rutile TiO2, Nb–F defect pair (NbTi–FO) by HSE06 (remark: sensitive to the host's soft mode) => (2+/+) charge transition level above the VBM 3.04 eV, (2+/+) charge transition level below the CBM 0.34 eV, (+/0) charge transition level above the VBM 3.18 eV, (+/0) charge transition level below the CBM 0.20 eV
CdSbP [C2], Cd vacancy, site 2b at 0 0.31 0.5 by r2SCAN+rVV10 with HSE06 band edges (remark: further charges may be stable) => (0/2-) charge transition level above the VBM 0.20 eV, (0/2-) charge transition level below the CBM 0.51 eV